Crystal  System  Functional  Remark  Segregation energy from the film's middle (negative if favorable) [eV per La]
slab model of the monoclinic HfO2 (001) surface (P21/c, free-standing, 6 cation layers)  2×1 cell, bare, doped with 1 La for Hf and 1 interstitial H per 53 Å² cell, dopants in the second cation layer  PBEsol on r²SCAN+rVV10 geometries  the same calculation in r2SCAN+rVV10 missed its lab check; includes a lasting rearrangement of the host; includes a move of the H to the surface  -0.753
a free-standing (101) film of 6 cation layers cut from tetragonal (P42/nmc) ZrO2  indexed on a 3.6 × 3.6 × 5.2 Å cell, bare, doped with 1 La for Zr and 1 interstitial H per 45 Å² cell, dopants in the outermost cation layer  one-shot HSE06 on r²SCAN+rVV10 orbitals and geometries  the same calculation in r2SCAN+rVV10 missed its lab check  -2.511
slab model of the monoclinic Hf0.5Zr0.5O2 (-111) surface (P21/c, free-standing, 6 cation layers)  Hf and Zr in alternate planes, bare, doped with 1 La for Hf and 1 interstitial H per 44 Å² cell, dopants in the second cation layer  LDA on r²SCAN+rVV10 geometries  the same calculation in r2SCAN+rVV10 missed its lab check  -0.003